Formula; System; Theory; Hirshfeld charge on Cu [e]; Hirshfeld atomic charge of the terminal F on the Cu centre [e]; Hirshfeld charge of the hexafluoroacetylacetonato ligand [e]
gaseous CuF(hfac)⁻; singlet, anion of: fluoro(hexafluoroacetylacetonato)copper; ωB97X-D3(BJ); 0.25; -0.54; -0.72